First-principles data

Crystal  Space group  Theory  Remark  Magnetic moment per atom [μB/atom]
Ba₃Al₇  Cmcm, no. 63  DFT (r2SCAN)  -  0.0
Eu2Ir2Si  C2/c  DFT (r2SCAN)  -  2.8
LiMnVCl₆  P312, no. 149  r2SCAN+U+rVV10  the magnetic order is undecided  0.8
YPt₂Si₂  P4/nmm, no. 129  DFT-PBE  -  0.0